Q: What does r2SCAN+rVV10 give for the ligand transfer F* + Si(CH3)4 → CH3* + SiF(CH3)3, which hands CH3 to a top Al atom (originally bonded to 2 O and 2 F) on amorphous Al2O3 with 7.2×10¹⁴ F atoms/cm² (1.11 nm² cell) (remark: one patch of a glass that a learned potential made; the product has a lower form; the surface is metastable, as it has a lower form)?
A: The length of the new C-Al bond in the product is 1.94 Å.

Q: What does r2SCAN+rVV10 give for the ligand transfer F* + AlCl(CH3)2 → CH3* + AlFCl(CH3), which hands CH3 to a top Al atom (originally bonded to 5 F) on α-AlF3(01-12) at its fivefold site (1.92 nm² cell)?
A: The length of the new C-Al bond in the product is 1.96 Å.